Simulation summary

formula; space group; system; theory; result
(010) Hf2CN surface; Pmmn, No. 59; d_slab = 6.9 Å; PET-OMAD-S (machine-learned potential); E_surf 1.76 J/m²
In3GaN4; Cm, No. 8; cadmium dopant on a gallium site (CdGa), biaxially strained by +1.2% in the (001) plane ({10-11} in parent hexagonal indices), 1 out of 4 replaced; PET-MAD-S 1.6+D3(BJ) (machine-learned potential); energy of substitution 2.56 eV
(11-20) Pb2SSe surface; P3m1, No. 156; d_slab = 6.3 Å; PBEsol; electron affinity χ 4.18 eV
CoTi; -; (110) film, about 8 Å thick; r2SCAN; N(E) within ~0.2 eV of E_F 0.779 states/eV per atom
CoPtNi; P4/nmm, No. 129; -; PBEsol; "length of lattice vector a 2.629 Å; c lattice constant 10.49 Å; D_calc 14.31 g cm⁻³; avg. NN distance r_NN 2.491 Å; minimum nearest-neighbour distance 2.421 Å"
Cd2Hg3Zn3S8; P3m1, No. 156; -; PBE; "length of lattice vector a 4.068 Å; c lattice constant 26.94 Å"
(11-20) RhCo surface; R-3m, No. 166; d_slab = 7.9 Å; AM05; magnetic moment per atom 1.19 μB/atom
Sr4AlGa3Ge4; P-6m2; -; PBEsol; E_form -0.55 eV/atom